Compound & System & Theory & Remark & Result \\
\hline
missing oxygen atom near the interface of o-Hf0.5Zr0.5O2(100) on a-Al2O3 & 3.9 Å into the amorphous Al2O3 from interface 2, at a site bonded to 3 Al & TASK & one site in one model; a nearby site is lower; a lower state of another sort isn't counted; includes a wider rearrangement of the stack; not converged with the cell's size; a lower structure may be missing; the same calculation in HSE06 missed its lab check & effective correlation energy U (charge +1) -1.23 eV \\
missing oxygen atom near the interface of o-HfO2(100) on a-Al2O3 & 0.8 Å into the orthorhombic HfO2 from interface 1, at a site bonded to 1 Al + 2 Hf & TASK & one site in one model; the same calculation in HSE06 missed its lab check & effective correlation energy U (charge +1) 0.22 eV; effective correlation energy U (charge 0) 0.91 eV; effective correlation energy U (charge -1) 0.00 eV \\
Ga vacancy near the Al2O3/Ga-terminated GaAs(001) interface & 0.1 Å into the GaAs from interface 1, the upper cation-terminated (001) face of GaAs against Al2O3, at a site bonded to 2 As + 3 O & DFT-r2SCAN & one site in one model; includes a wider rearrangement of the stack; the defect moves or rebonds away from this site; not converged with the cell's size; the same calculation in HSE06 missed its lab check & effective correlation energy U (charge 0) -0.41 eV \\
O vacancy defect near the polar-face SiO2/4H-SiC interface, model no. 3 & 5.3 Å into the amorphous SiO2 from interface 1, the Si face, (0001), of 4H-SiC against SiO2, at a site bonded to 2 Si & DFT-HSE06 & one site in one model; not converged with the cell's size; this method missed its lab check & effective correlation energy U (charge +1) -2.15 eV \\